Formula, Space group, Case, Functional, Computed band gap [eV]
ScAlGe, P4/nmm, "(100) surface, 15.4 Å film", BEEF-vdW, 0.00
Ge2Si5, C2/m, "(001) surface, 17.6 Å film, hydrogen-capped", HSE, 1.27